Task: estimate the r2SCAN meta-GGA result for Rh5BeAl4 [P4/mmm].
Answer: rigidity modulus 119 GPa and Young modulus 303 GPa

Q: What does r2SCAN+rVV10 give for BiTeS₄ [C2/m, monoclinic]?
A: The volume is 25.7 Å3/atom.

Task: estimate the r2SCAN+U result for calcium copper oxide (CaCu₃O₄) [P4/mmm, tetragonal].
Answer: maximum local magnetic moment 0.68 μB, μ_0M_s 0.00 T and magnetic energy difference ΔE = E_other − EFM (lowest-energy other order) -117.1 meV per magnetic atom

Q: What does r2SCAN+U give for iron scandium ruthenium oxide (FeScRuO₅) [C2/m, monoclinic]?
A: The volume is 11.4 Å3/atom.

Task: estimate the r2SCAN meta-GGA result for barium gallium oxide (Ba₂GaO₃) [C2/m, monoclinic].
Answer: magnetization M 0.00 μ_B/atom

Q: What does r2SCAN meta-GGA give for cobalt niobium silicide (Co₂NbSi) [Fm3̄m, cubic]?
A: The calculated density is 7.90 g/cm3, the E_hull (compound itself excluded from the hull) is 153 meV atom⁻¹, the cohesive energy per atom is 5.50 eV atom⁻¹ and the N(EF) is 0.30 per eV per atom.

Task: estimate the r2SCAN meta-GGA result for hafnium technetium oxide (HfTcO₄) [P2/c, monoclinic].
Answer: bulk elastic modulus 217 GPa

Task: estimate the r2SCAN+rVV10 result for In₂AlAsP₂ [P2₁, monoclinic].
Answer: volume 24.4 Å3/atom

Task: estimate the r2SCAN meta-GGA result for tantalum molybdenum nitride (Ta₂MoN₅) [C2, monoclinic].
Answer: volume 12.2 Å3/atom

Q: What does r2SCAN meta-GGA give for calcium gallium antimonide (CaGaSb₂) [C2/m, monoclinic]?
A: The magnetization M is 0.00 μ_B/atom.

Task: estimate the r2SCAN meta-GGA result for lanthanum iron nickel silicide (La₂FeNiSi₂) [P4̄m2, tetragonal].
Answer: enthalpy of formation -0.63 eV atom⁻¹

Q: What does r2SCAN meta-GGA give for lanthanum protactinium oxide (LaPa₃O₄) [Pm3̄m, cubic]?
A: The calculated density is 12.19 g/cm3, the E_hull (compound itself excluded from the hull) is 314 meV atom⁻¹, the cohesive energy per atom is 6.98 eV atom⁻¹ and the N(EF) is 0.87 per eV per atom.

Task: estimate the r2SCAN meta-GGA result for Zr2SiO6 [C2/c].
Answer: enthalpy of formation -3.48 eV atom⁻¹

Q: What does HSE06 hybrid DFT give for MgCdSi2As4 [I-4]?
A: The calculated VBM–CBM gap is 1.89 eV.

Task: estimate the r2SCAN meta-GGA result for nickel carbide (Ni₂C) [R3̄m, rhombohedral] (remark: the magnetic order is undecided).
Answer: magnetization M 0.43 μ_B/atom

Task: estimate the r2SCAN meta-GGA result for B2 MgAu [Pm-3m].
Answer: calculated density 10.50 g/cm3, cohesive energy per atom 3.18 eV atom⁻¹ and N(EF) 0.266 per eV per atom

Task: estimate the DFT (PBEsol) result for calcium iron rhodium boride (Ca₂FeRh₄B₄) [Fmmm, orthorhombic].
Answer: volume 12.9 Å3/atom

Q: What does r2SCAN meta-GGA give for magnesium metaborate (MgB₂O₄) [C2/c, monoclinic]?
A: The rigidity modulus is 66 GPa and the Young modulus is 151 GPa.

Task: estimate the PBE0 result for AgF2 [P41212].
Answer: magnetization M 0.00 μ_B/atom

Task: estimate the HSE06 with spin-orbit coupling result for copper aluminum tin arsenide (CuAlSn₂As₄) [I4̄, tetragonal].
Answer: HSE06 direct–fundamental gap difference including SOC 0.00 eV and SOC-induced band gap narrowing (HSE06) 0.10 eV

Q: What does r2SCAN+DMFT at 600 K with a fixed double counting, paramagnetic give for LiMn₂In intermetallic [Fm3̄m, cubic] (double counting: fixed, bands: r2scan, kelvin: 600)?
A: The paramagnetic DMFT band gap is 0.0 eV, the largest long-lived local moment along one axis in paramagnetic DMFT is 3.68 μB and the highest DMFT-calculated instantaneous local moment along the quantization axis is 3.79 μB.

Q: What does r2SCAN meta-GGA give for gallium germanide (GaGe₂) [P3̄m1, trigonal]?
A: The enthalpy of formation is 0.03 eV atom⁻¹.

Task: estimate the r2SCAN meta-GGA result for strontium indium zirconium nitride (SrIn₂ZrN₄) [P3₁21, trigonal].
Answer: enthalpy of formation -0.72 eV atom⁻¹

Q: What does r2SCAN+rVV10 give for PtO₂(NO₂)(NO₃) [P2₁/m, monoclinic]?
A: The volume is 11.8 Å3/atom.